PBEsol on HSE06 geometries gives C on N's site next to C on N's site in h-BN [P63/mmc] (at the measured lattice, charge +1, spin 1/2, about C2v symmetry) an integrated spin density summed over all B sites of 0.09 electrons, an integrated spin density summed over all C sites of 0.37 electrons and an integrated spin density summed over all N sites of 0.54 electrons.